Task: estimate the r2SCAN+rVV10 on rescaled r2SCAN geometries result for neutral Va(Si) in NbSi2 (P6222) (reference state for the removed atom: pure Si) (remark: not checked against measurements).
Answer: E_form 2.56 eV

Q: What does r2SCAN+rVV10 give for the GaAs(110) surface carrying 17.7 adsorbed bromine atoms per nm², with no adsorbates beforehand (lateral cell area of 1.35 nm²) (remark: a lower structure may exist; a rebuilt layer, which a real surface needn't reach; from a provisional projection)?
A: The ICOHP_avg(Br–Ga) for introduced Br bound to 2 Ga (the highest of them more than 0.6 Å above that Br) is -3.91 eV and the average Br-Ga bond order (ICOBI) for added Br bonded to 2 Ga (at least one of them more than 0.6 Å above the Br) is 0.58.

Q: What does RPBE ΔSCF on r2SCAN+rVV10 geometries give for an O atom (bonded to C and Si; O-C 1.44 Å, O-Si 1.61 Å; one of 2 alike) of intact adsorbed Si(OEt)4 on bare Al(111) surface (0.91 nm⁻² coverage) (remark: its lab check passed, but had no case like this; the hole is probably overscreened in this small cell)?
A: The O 1s core-level binding energy relative to E_F (calibrated against one experimental peak) is 533.52 eV.

Task: estimate the HSE06 on r2SCAN+rVV10 geometries result for ZrO2:Sc,Mo (12.5 and 6.25 cat%, respectively) in the monoclinic P21/c phase (σ = 0, single SQS configuration, Zr26Sc4Mo2O64) (remark: not checked against measurements).
Answer: computed E_g (counting any defect levels) 3.03 eV

Q: What does DFT (r2SCAN) give for the N(O)–Si(Hf) center in ordered Hf0.5Zr0.5O2 (Pc) (polar orthorhombic phase, Hf and Zr in alternate (001) planes, charge -1, at a 4-fold site of O, C1 symmetry, local vibrational mode: the highest of 3, mainly a stretch of Si-N)?
A: The KE(defect N)/KE(mode) is 0.59, the KE(defect Si)/KE(mode) is 0.32 and the fractional contribution to the kinetic energy of the mode from one oxygen atom located 1.64 Å from the defect silicon is 0.05.

Q: What does DFT (r2SCAN) give for H(i) in cubic ZnS?
A: The hydrogen Bader net charge at a total defect charge of +1 is -0.05 e and the hydrogen Bader net charge at a total defect charge of -1 is -0.52 e.

Q: What does HISS give for an O vacancy near the interface of amorphous SiO2 on one-layer MoS2 (at a depth of 6.1 Å in amorphous SiO2 from interface 1, 2-fold coordinated by Si) (remark: one site in one model; the same calculation in HSE06 missed its lab check)?
A: The ε(+2/0) − E_VBM (monolayer MoS2) is 0.47 eV.

Q: What does HSE06-D3(BJ)//r2SCAN+rVV10 give for the reaction OH* + AcOH → OAc* + H2O (surface group's replacement) on hydroxylated rutile SnO2(110) with terminal OH at 4.7 nm⁻² and bridging OH at 4.7 nm⁻² (1.29 nm² slab cell) (remark: not checked against measurements; sensitive to the slab's thickness)?
A: The adsorption energy prior to reaction, negative for binding is -0.76 eV, the energy change on going from the separated reactants to the separated products is -0.32 eV, the pre-desorption reaction energy, from separated reactants to adsorbed products is -0.49 eV and the E_des of the gaseous product is 0.17 eV.

Task: estimate the ωB97M-V/SMD//B3LYP-D4 result for aqueous-phase scission of the indium–oxygen bond in In(OH)2(H2O)-OIn(OH)2(H2O) (a molecular model for In2O3) by the OH⁻ ion (hydrolytic pathway, 1 M etchant, 3 added explicit waters) (remark: this method missed its lab check; the metal has fewer neighbors than in many solids, so may react far more easily than its film; the metal may hold too few waters; ωB97M-V's barriers on metals are below measured ones; forms with a further bridge, which can be much lower, were left out).
Answer: overall free-energy barrier ΔG‡ (25 °C, largest climb from the reactants or any earlier minimum) 32.7 kJ/mol and log10 of the pseudo-first-order Eyring rate constant per bond in s⁻¹ at 25 °C and 1 mol/L etchant 7.1

Task: estimate the transition-state theory on HSE06-D3(BJ)//r2SCAN+rVV10 result for the reaction SnH4(g) → SnH3* + H* (dissociative adsorption) at the two atoms of one dimer (bare Ge and bare Ge) on otherwise chlorine-terminated Ge(001) 2x1 surface (2.56 nm² slab cell) (remark: r2SCAN+rVV10 missed its lab check on barriers).
Answer: log10 k (s⁻¹) for barrier crossing from the adsorbed state, 300 °C 10.3, log10 k (s⁻¹) for barrier crossing from the adsorbed state, 400 °C 10.6 and log10 k (s⁻¹) for barrier crossing from the adsorbed state, 500 °C 10.8

Q: What does r2SCAN ΔSCF on r2SCAN+rVV10 geometries give for an S atom (bonded to H and C, and to Hf of the surface) of intact adsorbed BuSH on F-terminated m-HfO2(-111) (18.3 F nm⁻²) (0.76 nm⁻² coverage) (remark: not checked against measurements; the surface is metastable, as it has a lower form; a bond of the surface opens)?
A: The core-level S 2p3/2 binding-energy shift (relative to S bonded to H and C in gaseous BuSH) is 0.68 eV, the initial-state part of the S 2p3/2 shift (relative to S bonded to H and C in gaseous BuSH) is 2.14 eV and the final-state (screening) part of the S 2p3/2 shift (relative to S bonded to H and C in gaseous BuSH) is -1.46 eV.

Q: What does HISS give for Ru(In) in zincblende InP (net magnetization 0 μB (q = +1), 1 μB (q = 0))?
A: The generalised configuration coordinate offset ΔQ between the +1 and 0 charge states is 2.53 amu^½ Å and the maximum ionic displacement between the +1 and 0 charge states is 0.15 angstrom.

Task: estimate the r2SCAN on HSE06 geometries result for Mg on Si's site next to P on Si's site in 4H-SiC (P63mc) (4H polytype, charge +1, spin 1, on the quasi-cubic site of Si and the quasi-cubic site of Si, about C1 symmetry, nucleus: P with 4 C at 1.75 to 1.83 Å, part of the defect, 3.79 Å from the atom with the most spin).
Answer: net unpaired spin inside the atomic Voronoi polyhedron 0.001 electrons

Q: What does HSE06-D3(BJ)//r2SCAN+rVV10 give for the reaction Zr(OH)* + F* + H2O(g) → Zr(OH)2* + HF(g) at a top Zr atom (originally bonded to 6 F) on (100) face of β-ZrF4 (lateral cell area of 1.54 nm²) (remark: not checked against measurements)?
A: The energy change on ligand uptake is 0.28 eV.

Task: estimate the DFT (r2SCAN) result for an O atom (bonded to 2 In and 1 Zn; 3.88 Å from the defect) at interstitial H (charge -1; as a hydroxyl; nearest metals Zn at 2.2 Å, In at 2.4 Å, In at 2.6 Å, Zn at 2.7 Å and Zn at 2.8 Å) in amorphous In-Ga-Zn-O (In:Ga:Zn = 2:1:3) (remark: such values missed their lab check; a learned potential made the glass; it may ionize in a larger cell; metals trap two of the electrons, and in HSE06 such forms are almost never as stable as charge +1).
Answer: ¹⁷O quadrupolar coupling constant C_Q 4.60 MHz and EFG asymmetry parameter η 0.54

Q: What does LAK on r2SCAN geometries give for an O atom (bonded to 3 In and 1 Zn at 1.97 to 2.35 Å) in amorphous In-Zn oxide (In:Zn = 2:1) (defect-free, quenched sample 6) (remark: such values missed their lab check; a learned potential made the glass)?
A: The ¹⁷O quadrupolar coupling constant C_Q is 5.15 MHz.

Q: What does RPBE on rescaled r2SCAN geometries give for Br(i) in HfN (Fm-3m) (most stable site: Br substituting for N with the N atom pushed out, Br with 4 N and 6 Hf neighbours, N atoms relaxed off their lattice sites, HBr as Br source, H2 released) (remark: not checked against measurements; the small cell strains the interstitial, raising its energy)?
A: The E_sol (no ZPE) is 10.41 eV and the solution energy including r2SCAN zero-point energy is 10.43 eV.

Q: What does r2SCAN on r2SCAN+rVV10 geometries give for one CH4 molecule in amorphous GeSe2 (at one cell's lowest site, centred 1.9 Å from the nearest atom of the undisturbed glass, closest contact H to Se 2.99 Å) (remark: not checked against measurements; a learned potential made the glass; counted from a lower form of the glass)?
A: The binding energy of the dissolved species in the host (free gas as zero, negative if bound) is 0.01 eV.

Q: What does r2SCAN ΔSCF on r2SCAN+rVV10 geometries give for a Hf atom (bonded to 10 C and 2 Cl, and to 2 Co of the surface) of intact adsorbed HfCp2Cl2 on bare Co(0001) surface (1.19 nm⁻² coverage) (remark: its lab check passed, but had no case like this; its calibration, in a metal, may not carry over; less sure for a transition metal in a compound)?
A: The Hf 4f7/2 core-level binding energy relative to E_F (calibrated against one experimental peak) is 16.47 eV.

Task: estimate the HSE06 on r2SCAN geometries result for an O atom (bonded to 1 In and 2 Ga; 2.84 Å from the defect) at an O vacancy with one H 3.9 Å away (charge -1; as H on metal; the missing O was bonded to 1 In, 2 Ga and 1 Zn; the metals nearest to the vacant site are Ga at 1.8 Å, In at 2.0 Å, In at 2.2 Å, Zn at 2.5 Å and In at 3.2 Å) in amorphous In-Ga-Zn-O (In:Ga:Zn = 1:2:1) (remark: such values missed their lab check; a learned potential made the glass; the structure isn't a minimum in HSE06; metals trap two of the electrons, and in HSE06 such forms are almost never as stable as charge +1).
Answer: ¹⁷O quadrupolar coupling constant C_Q 5.11 MHz

Task: estimate the r2SCAN+rVV10//rev-vdW-DF2 result for the reaction Pt(CH3)3(Cp)* → Pt(CH2)(CH3)2(Cp)* + H* on Si-terminated PtSi(011) (axes b < a < c) precovered with 5.7 I per nm² (simulation cell of 1.58 nm² in the surface plane) (remark: the same calculation in rev-vdW-DF2 missed its lab check on clean surfaces' barriers; the surface itself rearranges).
Answer: E_a from the adsorbed reactant 2.50 eV

Task: estimate the HSE06-D3(BJ)//r2SCAN+rVV10 result for the reaction N-SiHCl2* + NH2 → N-SiHCl(NH2)* + Cl (ligand's substitution by a radical; following N-H* + SiHCl3 → N-SiHCl2* + HCl; the grafted Si is bonded to one NH of the surface) on β-Si3N4(0001) with 6.0 NH2 and 6.0 NH per nm² (1.50 nm² cell) (remark: not checked against measurements; an electron probably moves on adsorption; its electronic state is in doubt; the surface has already gained unpaired spins).
Answer: adsorption energy prior to reaction, negative for binding -0.44 eV

Q: What does r2SCAN-D4/SMD//B3LYP-D4 give for the aqueous cleavage of the Si-Ge bond of Si(GeH3)(OH)2-GeH3 (a cluster model of SiGe) by water (1 further explicit water, in pure water, direct path with no adduct) (remark: this method missed its lab check; ωB97M-V's barriers for Ge and SiGe are far above those from measured etch rates)?
A: The overall free-energy barrier ΔG‡ (25 °C, largest climb from the reactants or any earlier minimum) is 79.6 kJ/mol and the decadic logarithm of the Eyring–Polanyi rate per bond in s⁻¹ at 25 °C in neat water is -1.1.

Q: What does r2SCAN+rVV10 give for the band of the bend of CH bonded to two C and Pt (the 4th highest in wavenumber of 5 such; 3 modes per cell) at the reacting site after the step Pt(MeCp)Me3 → C9H15Pt* + H* (Pt(MeCp)Me3 dissociates at a C-H bond of the ring's methyl) on Ru(0001), with a quarter layer of O in hcp hollows (2×2) (1.0 nm² cell) (remark: not checked against measurements; the product may have lower forms)?
A: The IR intensity per cell from the dynamic dipole normal to the surface is 4.9 km/mol.